Simulation summary

Calculations on tetragonal LaPtSi (I41md, no. 109) with GGA-PBE yield an energy of formation of -1.15 eV per atom.